DFT results

Within rev-vdW-DF2, the band of the bend of H bonded to two Si (the lower in wavenumber of 2 such; one mode per cell) at the reacting site after the step Cl* + H* → HCl(g) (with both atoms from the first of two neighbouring top atoms that aren't dimerised (SiH-Cl and SiH-H); each site atom also has an outer H) on Si(001)-(2×1):H surface (termination intact outside the sites involved) (supercell cross-section 2.4 nm²) (remark: the product may have lower forms) is found to have a vibrational frequency in the harmonic approximation of 558 1/cm. Within r2SCAN+rVV10, the band of the Hf-F stretch of F bonded to Hf (mixed with the antisymmetric Hf-O stretch of O bonded to three Hf; one mode per cell) on a-HfO<sub>2</sub> (6.7 F/nm²) (supercell cross-section 1.2 nm²) (remark: such values missed their lab check in r2SCAN+rVV10; one small patch, and a learned potential made the glass) is found to have a vibrational frequency in the harmonic approximation of 650 1/cm. The Hf–B complex (Hf<sub>Si</sub>–B<sub>Si</sub>) in beta-Si<sub>3</sub>N<sub>4</sub> in P6<sub>3</sub>/m (charge 0, C1 but nearly Cs symmetry, local vibrational mode: the 2nd highest of 3, in a phonon gap) was studied in HSE06 at r2SCAN's lattice (remark: its lab check passed, but had no case like this; may lie within the host's longitudinal optical band), where its vibrational frequency in the harmonic approximation equals 779 1/cm. Within r2SCAN+rVV10, the band of the rock of CH3 bonded to Si (mixed with the antisymmetric Si-C stretch of CH3 bonded to Si; the 2nd highest in wavenumber of 3 such; 2 modes per cell) at the reacting site after the step SiMe3(NMe2) → SiMe3* + NMe2* on pristine α-Al<sub>2</sub>O<sub>3</sub>(0001) (supercell cross-section 1.4 nm²) (remark: such values missed their lab check in r2SCAN+rVV10; the product may have lower forms) is found to have an intensity-weighted harmonic frequency ΣI_iω_i/ΣI_i of 784 1/cm.